Calculated properties

barium hafnium fluoride (Ba$_{3}$HfF$_{10}$) (Cmcm, No. 63), point defect Nb$_{\mathrm{Hf}}$, at the allowed chemical potentials that minimize its formation energy by r2SCAN with HSE06 band edges => E$_{f}$(q = +1, E$_{F}$ = E$_{VBM}$) -5.26 eV, E$_{f}$(q = 0, E$_{F}$ = E$_{VBM}$) -0.06 eV, E$_{f}$(q = -1, E$_{F}$ = E$_{VBM}$) 7.44 eV
La2W2O9 (P-1), W on La's site, site 2i at 0.12 0.41 0.27, in the growth that favours it most by r2SCAN with HSE06 band edges => E$_{f}$(q = +3, E$_{F}$ = E$_{VBM}$) -7.43 eV, E$_{f}$(q = +2, E$_{F}$ = E$_{VBM}$) -4.06 eV, E$_{f}$(q = -1, E$_{F}$ = E$_{VBM}$) 7.62 eV, E$_{f}$(q = -2, E$_{F}$ = E$_{VBM}$) 11.61 eV, E$_{f}$(q = -3, E$_{F}$ = E$_{VBM}$) 16.20 eV
rubidium thorium molybdenum oxide (Rb$_{4}$ThMo$_{4}$O$_{16}$) (C2/c, No. 15), point defect Nb$_{\mathrm{Mo}}$, Wyckoff position 8f (0.05, 0.25, 0.47), at the chemical potential limit most favorable to the defect by r2SCAN with HSE06 band edges (remark: further charges may be stable) => E$_{f}$(q = 0, E$_{F}$ = E$_{VBM}$) 2.26 eV, E$_{f}$(q = -1, E$_{F}$ = E$_{VBM}$) 3.61 eV
pyrite-type SnO$_{2}$ (Pa$\bar{3}$, No. 205), point defect Sn$_{\mathrm{i}}$, at the allowed chemical potentials that minimize its formation energy by r2SCAN with HSE06 band edges => E$_{f}$(q = +3, E$_{F}$ = E$_{VBM}$) -2.86 eV, E$_{f}$(q = +2, E$_{F}$ = E$_{VBM}$) -0.87 eV